Compound & Space group & System & Method & Phonon-limited in-plane resistivity ρ_ab at room temperature [μΩ cm] & c-axis resistivity due to electron-phonon scattering at room temperature [μΩ cm] & EPC constant λ & Mean free path of electrons at room temperature [nm] & experimental value \\
\hline
HfCo₂Si₂ & I4/mmm, No. 139 & - & DFT-r2SCAN & 18.09 & 7.464 & 0.221 & 11.19 & - \\
TaMo2C3 & P-6m2 & - & DFT-PBEsol & 19.17 & 50.93 & 0.450 & 8.252 & - \\
Mg₅Ga & R32, No. 155 & - & DFT-r2SCAN & 12.77 & 9.681 & 0.416 & 11.42 & - \\
rocksalt zirconium nitride & Fm-3m, No. 225 & uniaxial strain ∥ [001]: -1.2% & DFT-PBEsol & 11.43 & 9.934 & 0.682 & 6.214 & unstrained ZrN (Fm-3m): electron–phonon coupling constant = 0.67; unstrained ZrN (cubic, Fm-3m): resistivity = 21.1 μΩ cm; unstrained ZrN (fcc, Fm-3m): resistivity = 21 μΩ cm \\